First-principles data

We ran r2SCAN + T-matrix and Boltzmann transport on a titanium atom occupying a silicon lattice site in 4H-SiC (4H structure, k site of the Si sublattice, charge state 0, n_def = 1e20 cm⁻³, T = 300 K, BTE-RTA) (remark: this method missed its lab check) and found that its phonon frequency (below which 50% of the heat is carried) is 3.3 THz and its phonon mean free path (below which 50% of the heat is carried) is 1100 nm.